Computed values

Compound, Symmetry, Theory, V/N [Å³/atom]
Br2 Cl4 Rb2 Te1, #139, HSE, 33.5